First-principles data

Li2Au in I4/mcm by DFT (PBEsol) (remark: without LO-TO splitting) => highest optical phonon frequency at Γ 372 cm⁻¹
Nb2CN in Pmmm, P4/mmm order by r2SCAN meta-GGA => density of electronic states g(E) within roughly 0.4 eV on either side of the Fermi level 0.432 states/eV per atom